Calculated properties

Nb3InO9 in P21/m, (102) surface by r²SCAN -> surface energy σ 0.9 J m-2
In2PdLa in Cmcm, (130) surface by LDA -> surface energy σ 1.1 J m-2
Nb2Ir in P42/mnm, (211) surface by r2SCAN+rVV10 -> surface energy σ 3.2 J m-2
Heusler GaNbNi2 in Fm-3m, (111) surface, ISPIN = 1 by r2SCAN+rVV10 -> surface energy σ 2.3 J m-2
Zr2S3 in C2/m, (001) surface by r²SCAN -> surface energy σ 0.6 J m-2
Pb2PdNa6 in R-3m, (10-11) surface by r²SCAN -> surface energy σ 0.3 J m-2
GaNaO2 in Pna21, (011) surface by r²SCAN -> surface energy σ 1.2 J m-2
Ir5Sc2GeB2 in P4/mbm, (311) surface by r²SCAN -> surface energy σ 2.0 J m-2
WGe2 in Pnma, (102) surface by r²SCAN -> surface energy σ 1.7 J m-2
Pt3RhSi8 in Pm-3m, (110) surface by r²SCAN -> surface energy σ 1.2 J m-2
U3Sr4BaO14 in Cmce, (111) surface by r²SCAN (remark: may be polar) -> surface energy σ 1.1 J m-2
Sc2RaO2 in I4/mmm, (103) surface by r2SCAN+rVV10 -> surface energy σ 0.8 J m-2